orthorhombic Pt5ZnAl2 (space group Cmmm), species: O2; r²SCAN; −ΔE_rxn for O2 uptake 8.05 eV per molecule; gravimetric O2 uptake in the first step 1.5 %
HfZr5N3 (space group Cmmm), species: O2; r²SCAN; −ΔE_rxn for O2 uptake 11.30 eV per molecule; gravimetric O2 uptake in the first step 1.1 %
Tb4Se5 (space group I4/m), species: O2; r²SCAN+rVV10; −ΔE_rxn for O2 uptake 11.24 eV per molecule; gravimetric O2 uptake in the first step 1.6 %
monoclinic La2Co (space group C2/m), species: O2; r²SCAN+rVV10; −ΔE_rxn for O2 uptake 12.48 eV per molecule; gravimetric O2 uptake in the first step 4.8 %
orthorhombic HfGe2 (space group Cmcm), species: O2; r²SCAN; −ΔE_rxn for O2 uptake 10.04 eV per molecule; gravimetric O2 uptake in the first step 9.9 %